Computed values

## Sr2CaRuO6 in Fm-3m, cubic
OFR2 results
remark: not the ground state
mean atomic volume: 13.7 Å3/atom

## Al5In3Sb4As4 in Cm
HSE results
mean atomic volume: 28.7 Å3/atom

## IrSnS4 in P2/m
r2SCAN+D3(BJ) results
mean atomic volume: 19.2 Å3/atom

## Y6AgAuZn4 in I4/mmm, tetragonal
r2SCAN+rVV10 results
mean atomic volume: 22.6 Å3/atom

## CsPS3 in Immm, orthorhombic
WC results
mean atomic volume: 28.0 Å3/atom

## TaSbO5 in Pmc21, orthorhombic
MACE-MPA-0+D3(BJ) (machine-learned potential) results
remark: doubtful: the cells may differ in a second way, such as a distortion that only some of them made, so their differences needn't come from the stated change
mean atomic volume: 14.1 Å3/atom

## ordered Mo0.5W0.5Pt2 in P6/mmm, hexagonal
r²SCAN results
mean atomic volume: 15.4 Å3/atom

## ZrPt4Hg4 in I4/mmm
GGA-PBEsol results
mean atomic volume: 17.8 Å3/atom

## B8 barium oxide
SevenNet-l3i5 (machine-learned potential) results
mean atomic volume: 21.5 Å3/atom

## Hg3SSeTe in Imm2
Stillinger-Weber (force field) results
mean atomic volume: 28.8 Å3/atom

## InSnI3 in C2/m, monoclinic
GGA-PBEsol results
mean atomic volume: 39.0 Å3/atom

## TiVMoCo in P4mm, tetragonal
GGA-PBEsol results
mean atomic volume: 13.4 Å3/atom

## HfPt6Al in P4/mmm, tetragonal
HISS results
mean atomic volume: 15.2 Å3/atom

## CoNiCu5 in C2/c, monoclinic
EAM (force field) results
mean atomic volume: 11.6 Å3/atom

## Sr5N2Se2 in C2/m, monoclinic
r²SCAN results
mean atomic volume: 26.5 Å3/atom

## ordered K0.5Li0.5CuCl2 in I222, orthorhombic
r²SCAN results
mean atomic volume: 23.7 Å3/atom